Computed values

When Ti2Zn3Ga3 intermetallic (space group Pmmm) is calculated with r2SCAN, the occupation n_3d per Ti atom is 3.3, the occupied Ti 3d band center relative to the Fermi level is -1.74 eV, the occupation n_3d per Zn atom is 9.9, the occupied Zn 3d band center relative to the Fermi level is -7.68 eV, the occupation n_4s per Ga atom is 1.2 and the occupied Ga 4s band center relative to the Fermi level is -6.99 eV.

When Pt5Cu6Zn intermetallic (space group Immm) is calculated with r2SCAN, the occupation n_5d per Pt atom is 9.2, the occupied Pt 5d band center relative to the Fermi level is -3.11 eV, the occupation n_3d per Cu atom is 9.7, the occupied Cu 3d band center relative to the Fermi level is -2.47 eV, the occupation n_3d per Zn atom is 10 and the occupied Zn 3d band center relative to the Fermi level is -7.32 eV.

When C12H20N2O2S (space group P21) is calculated with r2SCAN+rVV10, the occupation n_2p per N atom is 3.7, the band center ε_2p − E_VBM of occupied N states is -4.50 eV, the occupation n_3p per S atom is 4.2 and the band center ε_3p − E_VBM of occupied S states is -1.62 eV.

When Ag2NiMnO4 (silver nickel manganese oxide) (space group P2/m) is calculated with r2SCAN+U, the occupation n_2p per O atom is 5.1 and the band center ε_2p − E_VBM of occupied O states is -4.11 eV.